We ran transition-state theory on optB88-vdW//r2SCAN+rVV10 on the reaction O-H* + Ru(EtCp)(dmpd) → O-Ru(EtCp)* + Hdmpd (Ru(EtCp)(dmpd) = (2,4-dimethylpentadienyl)(ethylcyclopentadienyl)ruthenium) on methyl-functionalized amorphous SiO2 (model of SiOCH) with 2.8 Si-CH3/nm² and 1.4 OH/nm² (10 Pa gas pressure, 1.45 nm² cell) (remark: r2SCAN+rVV10 missed its lab check on sticking probabilities; one patch of a glass that a learned potential made; the product can fall back, so it assumes a further step that takes 1 s; the saddle may be that of another motion; the slab may have a lower form) and found that its log₁₀ of the net reaction rate per surface site (s⁻¹) at 150 °C, side reactions ignored is -4.8, its log₁₀ of the net reaction rate per surface site (s⁻¹) at 250 °C, side reactions ignored is -3.6, its log₁₀ of the net reaction rate per surface site (s⁻¹) at 350 °C, side reactions ignored is -2.7 and its log₁₀ of the net reaction rate per surface site (s⁻¹) at 450 °C, side reactions ignored is -2.4.